r2SCAN run on VTa2N5 (space group C2/m, no. 12) finished: mass density = 8.31 g/cm^3, decomposition energy ΔEd (compound minus competing phases) = 130 meV/atom, E_coh = 6.62 eV/atom
r2SCAN run on ReTiCa2O6 (space group P21/c, no. 14), (112) facet finished: surface energy = 1.46 J/m²
r2SCAN run on PdMgY (space group P-62m, no. 189) finished: net magnetization = 0.00 Bohr magnetons per atom
r2SCAN, of the electrons alone, at long wavelengths run on ZnGa2S4 (space group P-42m) finished: refractive index = 2.355, linear birefringence = 0.022
r2SCAN run on ReAlO4 (space group I41md, no. 109) finished: computed electronic band gap = 0.00 eV
r2SCAN+rVV10 run on Zn3O2S (space group P1) finished: net magnetization = 0.00 Bohr magnetons per atom
r2SCAN run on TaZrN3 (space group Pnma, no. 62) finished: mass density = 9.83 g/cm^3, decomposition energy ΔEd (compound minus competing phases) = 95 meV/atom, E_coh = 7.05 eV/atom, DOS at EF = 0.08 per eV per atom
r2SCAN run on MnMgN2 (space group I-4, no. 82) finished: mass density = 3.85 g/cm^3, E_coh = 4.23 eV/atom, DOS at EF = 0.304 per eV per atom